Calculations on Sc4PAsBi2 (Imma) (C2/m order with 46% unlike pairs) with HSE06 hybrid DFT yield a calculated bandgap energy of 0.00 eV.